Calculated properties

At the r2SCAN level, trititanium aluminide (Ti3Al) [Pm-3n] shows a Fermi-level DOS projected onto Ti 3d orbitals (per eV per Ti atom) of 0.99 and a Fermi-level DOS projected onto Al 3p orbitals (per eV per Al atom) of 0.24.
At the r2SCAN level, CaYZn2 [P4/mmm] shows a Fermi-level DOS projected onto Ca 3d orbitals (per eV per Ca atom) of 0.33, a Fermi-level DOS projected onto Y 4d orbitals (per eV per Y atom) of 0.76 and a Fermi-level DOS projected onto Zn 3d orbitals (per eV per Zn atom) of 0.006.
At the r2SCAN level, Rh8Al [I4/mmm] shows a Fermi-level DOS projected onto Rh 4d orbitals (per eV per Rh atom) of 1.25 and a Fermi-level DOS projected onto Al 3p orbitals (per eV per Al atom) of 0.11.
According to r2SCAN+U, PaNp2O6 [Immm] has a Fermi-level DOS projected onto Pa 6d orbitals (per eV per Pa atom) of 0.016, a Fermi-level DOS projected onto Pa 5f orbitals (per eV per Pa atom) of 0.13, a Fermi-level DOS projected onto Np 6d orbitals (per eV per Np atom) of 0.021, a Fermi-level DOS projected onto Np 5f orbitals (per eV per Np atom) of 1.04 and a Fermi-level DOS projected onto O 2p orbitals (per eV per O atom) of 0.026.
At the r2SCAN level, MgPt5Zn2 [I4/mmm] shows a Fermi-level DOS projected onto Pt 5d orbitals (per eV per Pt atom) of 0.56 and a Fermi-level DOS projected onto Zn 3d orbitals (per eV per Zn atom) of 0.012.
At the r2SCAN level, Hf3Rh5 [Pbam] shows a Fermi-level DOS projected onto Hf 5d orbitals (per eV per Hf atom) of 0.28 and a Fermi-level DOS projected onto Rh 4d orbitals (per eV per Rh atom) of 0.33.
At the r2SCAN level, Sc4TiRh5 [P4/mmm] shows a Fermi-level DOS projected onto Sc 3d orbitals (per eV per Sc atom) of 0.31, a Fermi-level DOS projected onto Ti 3d orbitals (per eV per Ti atom) of 1.42 and a Fermi-level DOS projected onto Rh 4d orbitals (per eV per Rh atom) of 0.40.
At the r2SCAN level, TiTaPt2 [P4/mmm] shows a Fermi-level DOS projected onto Ti 3d orbitals (per eV per Ti atom) of 0.76, a Fermi-level DOS projected onto Ta 5d orbitals (per eV per Ta atom) of 0.74 and a Fermi-level DOS projected onto Pt 5d orbitals (per eV per Pt atom) of 0.25.
At the r2SCAN level, Y12ZrIn3 [P4/mmm] shows a Fermi-level DOS projected onto Y 4d orbitals (per eV per Y atom) of 0.83, a Fermi-level DOS projected onto Zr 4d orbitals (per eV per Zr atom) of 1.04, a Fermi-level DOS projected onto In 5s orbitals (per eV per In atom) of 0.012 and a Fermi-level DOS projected onto In 5p orbitals (per eV per In atom) of 0.25.
According to r2SCAN, La2Pd3Zn [Fmmm] has a Fermi-level DOS projected onto La 5d orbitals (per eV per La atom) of 1.03, a Fermi-level DOS projected onto La 4f orbitals (per eV per La atom) of 0.097, a Fermi-level DOS projected onto Pd 4d orbitals (per eV per Pd atom) of 0.18 and a Fermi-level DOS projected onto Zn 3d orbitals (per eV per Zn atom) of 0.008.
According to r2SCAN, ScRhPtIn [I-4m2] has a Fermi-level DOS projected onto Sc 3d orbitals (per eV per Sc atom) of 0.34, a Fermi-level DOS projected onto Rh 4d orbitals (per eV per Rh atom) of 0.22, a Fermi-level DOS projected onto Pt 5d orbitals (per eV per Pt atom) of 0.099, a Fermi-level DOS projected onto In 5s orbitals (per eV per In atom) of 0.023 and a Fermi-level DOS projected onto In 5p orbitals (per eV per In atom) of 0.26.
According to r2SCAN, Y2PdSn6 [Cmmm] has a Fermi-level DOS projected onto Y 4d orbitals (per eV per Y atom) of 0.44, a Fermi-level DOS projected onto Pd 4d orbitals (per eV per Pd atom) of 0.099, a Fermi-level DOS projected onto Sn 5s orbitals (per eV per Sn atom) of 0.033 and a Fermi-level DOS projected onto Sn 5p orbitals (per eV per Sn atom) of 0.25.
At the r2SCAN level, Sc4Pd2CuAl [R-3m] shows a Fermi-level DOS projected onto Sc 3d orbitals (per eV per Sc atom) of 0.66, a Fermi-level DOS projected onto Pd 4d orbitals (per eV per Pd atom) of 0.18, a Fermi-level DOS projected onto Cu 3d orbitals (per eV per Cu atom) of 0.070 and a Fermi-level DOS projected onto Al 3p orbitals (per eV per Al atom) of 0.28.
According to r2SCAN+U, SrYMn2O6 [Pmn21] has a Fermi-level DOS projected onto Sr 4d orbitals (per eV per Sr atom) of 0.004, a Fermi-level DOS projected onto Y 4d orbitals (per eV per Y atom) of 0.016, a Fermi-level DOS projected onto Mn 3d orbitals (per eV per Mn atom) of 0.36 and a Fermi-level DOS projected onto O 2p orbitals (per eV per O atom) of 0.086.
At the r2SCAN+rVV10 level, Zn4InSe5 [R3m] shows a Fermi-level DOS projected onto Zn 3d orbitals (per eV per Zn atom) of 0.002, a Fermi-level DOS projected onto In 5s orbitals (per eV per In atom) of 0.34, a Fermi-level DOS projected onto In 5p orbitals (per eV per In atom) of 0.084 and a Fermi-level DOS projected onto Se 4p orbitals (per eV per Se atom) of 0.093.
According to r2SCAN, Ca3La2Pd2 [C2/m] has a Fermi-level DOS projected onto Ca 3d orbitals (per eV per Ca atom) of 0.51, a Fermi-level DOS projected onto La 5d orbitals (per eV per La atom) of 1.68, a Fermi-level DOS projected onto La 4f orbitals (per eV per La atom) of 0.11 and a Fermi-level DOS projected onto Pd 4d orbitals (per eV per Pd atom) of 0.13.